Relaxed structures from a DFT study of the aqueous cleavage of the Zr-O bond of ZrF3-OSi(OH)3 (a cluster model of a silicate of Zr) by F⁻; 3 further explicit waters

They can include metastable forms and fragments. Learned potentials proposed many of the starting structures.

The reactants' complex (4 F, 9 H, 7 O, 1 Si and 1 Zr atoms, charge -1, singlet), relaxed in B3LYP-D4 in a continuum of water:
22
pbc="F F F"
O 2.044 -0.394 -1.629
Si 1.979 -0.739 -0.022
O 1.397 -2.247 0.256
O 3.562 -0.708 0.415
O 1.084 0.352 0.768
Zr -0.416 1.523 1.408
F -2.22 2.4 1.606
F -0.149 1.278 3.359
F 0.531 3.268 1.332
F -1.146 -2.14 -0.287
O -1.675 -0.331 1.323
O -0.675 -0.472 -2.19
O -0.889 1.769 -0.809
H 1.159 -0.38 -2.056
H 0.416 -2.328 0.097
H 3.785 -0.895 1.338
H -2.637 -0.258 1.419
H -1.484 -1.101 0.67
H -0.947 -1.188 -1.543
H -1.171 -0.623 -3.008
H -1.688 2.262 -1.053
H -0.859 0.952 -1.393

The products' complex (4 F, 9 H, 7 O, 1 Si and 1 Zr atoms, charge -1, singlet), relaxed in B3LYP-D4 in a continuum of water:
22
pbc="F F F"
O -0.945 2.916 2.842
Si -0.701 1.667 1.818
O -1.851 1.661 0.663
O -0.693 0.341 2.753
O 0.734 1.813 0.995
Zr -0.214 -2.024 -0.599
F -1.448 -3.582 -0.53
F 1.415 -3.173 -0.79
F -0.284 -1.855 -2.64
F -1.796 -0.732 -0.462
O 0.953 0.404 -3.474
O 0.127 -1.766 1.415
O 1.109 -0.188 -0.848
H -1.029 3.812 2.483
H -1.927 0.819 0.153
H -0.392 -0.504 2.292
H 1.764 0.245 -3.98
H 1.547 1.897 1.519
H 0.956 -2.052 1.826
H 0.481 -0.457 -3.466
H 1.031 0.561 -0.208
H 1.164 0.194 -1.762

An intermediate (4 F, 9 H, 7 O, 1 Si and 1 Zr atoms, charge -1, singlet), relaxed in B3LYP-D4 in a continuum of water:
22
pbc="F F F"
O 0.1 2.502 0.534
Si -0.128 1.814 -0.942
O 1.309 1.47 -1.668
O -0.829 3.032 -1.795
O -1.036 0.489 -0.847
Zr -1.777 -1.35 -0.425
F -2.299 -3.095 0.458
F -3.579 -0.606 0.067
F -2.365 -1.872 -2.252
F 0.077 -2.187 -0.751
O 2.258 -0.751 -0.336
O 1.246 0.385 1.915
O -1.07 -0.904 1.706
H 0.523 1.9 1.186
H 1.772 0.678 -1.308
H -1.059 2.865 -2.72
H 1.799 -0.055 1.222
H 3.091 -1.224 -0.48
H -0.202 -0.429 1.855
H 1.752 0.354 2.741
H -1.115 -1.62 2.359
H 1.531 -1.397 -0.517

An intermediate (4 F, 9 H, 7 O, 1 Si and 1 Zr atoms, charge -1, singlet), relaxed in B3LYP-D4 in a continuum of water:
22
pbc="F F F"
O 0.789 2.398 -0.493
Si -0.465 1.503 -1.004
O -1.889 1.809 -0.285
O -0.544 1.811 -2.606
O -0.154 -0.109 -0.695
Zr -0.881 -1.622 0.911
F 0.674 -0.91 2.027
F -2.288 -2.131 -0.414
F -1.387 -2.966 2.269
F 0.474 -2.842 -0.017
O 1.802 1.526 1.828
O -2.043 -0.049 1.566
O 1.847 -1.368 -1.782
H 1.208 2.123 0.37
H -2.097 1.174 0.465
H -1.319 1.498 -3.096
H 1.439 0.616 1.933
H 2.765 1.413 1.802
H 0.634 -0.51 -1.193
H -1.844 0.395 2.404
H 1.562 -2.157 -1.274
H 1.719 -1.601 -2.715

A reactant or product on its own (3 F, 3 H, 4 O, 1 Si and 1 Zr atoms, singlet), relaxed in B3LYP-D4 in a continuum of water:
12
pbc="F F F"
O -0.455 2.127 -0.465
Si -0.181 0.593 -0.975
O -1.455 -0.042 -1.78
O 1.003 0.496 -2.099
O 0.182 -0.232 0.372
Zr 0.445 -1.35 1.939
F 2.032 -2.439 1.675
F 0.681 -0.204 3.49
F -1.121 -2.474 2.174
H -0.705 2.794 -1.123
H -2.318 -0.069 -1.34
H 1.893 0.799 -1.866
